Simulation summary

Mg2TiPb (P4/mmm) by SG4 => elastic constant C13 35.16 GPa, elastic constant C33 116.7 GPa, elastic constant C44 50.48 GPa, Poisson's ratio (Hill average) 0.228, longitudinal speed of sound in a polycrystal 4.476 km/s, transverse speed of sound in a polycrystal 2.658 km/s
KBe4As3 (P4/mmm) by PBEsol => elastic constant C13 20.25 GPa, elastic constant C33 71.76 GPa, elastic constant C44 21.72 GPa, Poisson's ratio (Hill average) 0.240, longitudinal speed of sound in a polycrystal 4.930 km/s, transverse speed of sound in a polycrystal 2.883 km/s
tetragonal Fe7Al (I4/mmm) by LDA => elastic constant C13 193.8 GPa, elastic constant C33 305.1 GPa, elastic constant C44 164.9 GPa, largest spin moment on one atom 2.189 μB, magnetocrystalline anisotropy (positive for an easy axis) -0.010 meV/atom, magnetocrystalline anisotropy per volume (positive for an easy axis) -0.158 MJ/m³
Cs4HgP2 (R-3m) by vdW-DF-cx => elastic constant C13 10.38 GPa, elastic constant C33 38.10 GPa, elastic constant C44 4.91 GPa, Poisson's ratio (Hill average) 0.352, longitudinal speed of sound in a polycrystal 2.478 km/s, transverse speed of sound in a polycrystal 1.183 km/s
tetragonal Gd4BiSbO4 (P4/mmm) by PBEsol => elastic constant C13 37.81 GPa, elastic constant C33 110.0 GPa, elastic constant C44 26.13 GPa, largest spin moment on one atom 6.831 μB, Poisson's ratio (Hill average) 0.286, longitudinal speed of sound in a polycrystal 3.764 km/s
tetragonal La2Rh4FeP3 (P-4m2) by PBEsol => elastic constant C13 133.8 GPa, elastic constant C33 263.6 GPa, elastic constant C44 83.62 GPa, largest spin moment on one atom 2.611 μB, Poisson's ratio (Hill average) 0.313, longitudinal speed of sound in a polycrystal 5.627 km/s
tetragonal ordered In0.5Ga0.5BN2 (I-42m) by PBEsol => elastic constant C13 167.5 GPa, elastic constant C33 446.6 GPa, elastic constant C44 157.7 GPa, Poisson's ratio (Hill average) 0.255, Vickers hardness (empirical estimate) 21.13 GPa, longitudinal speed of sound in a polycrystal 8.453 km/s
TiAl3-type Pd3In (I4/mmm) by r²SCAN => elastic constant C13 149.8 GPa, elastic constant C33 189.7 GPa, elastic constant C44 79.22 GPa, Poisson's ratio (Hill average) 0.365, longitudinal speed of sound in a polycrystal 4.464 km/s, transverse speed of sound in a polycrystal 2.061 km/s
trigonal W2VS5Te (P3m1), in the unit cell of W2ZrS5Te by rVV10 => elastic constant C13 5.58 GPa, elastic constant C33 33.40 GPa, elastic constant C44 11.24 GPa, largest spin moment on one atom 0.825 μB, Poisson's ratio (Hill average) 0.199
tetragonal MnCo4Fe4 (I4/mmm) by PBEsol (remark: doubtful) => elastic constant C13 107.0 GPa, elastic constant C33 299.3 GPa, elastic constant C44 206.3 GPa, largest spin moment on one atom 1.619 μB, Poisson's ratio (Hill average) 0.163, longitudinal speed of sound in a polycrystal 6.323 km/s
tetragonal RbAg2PS4 (I-42m) by PBEsol => elastic constant C13 34.26 GPa, elastic constant C33 43.46 GPa, elastic constant C44 12.51 GPa, Poisson's ratio (Hill average) 0.359, longitudinal speed of sound in a polycrystal 3.888 km/s, transverse speed of sound in a polycrystal 1.822 km/s
tetragonal ordered Cs0.5K1.5S (P-4m2) by PBEsol => elastic constant C13 11.59 GPa, elastic constant C33 33.17 GPa, elastic constant C44 4.96 GPa, Poisson's ratio (Hill average) 0.330, longitudinal speed of sound in a polycrystal 3.410 km/s, transverse speed of sound in a polycrystal 1.717 km/s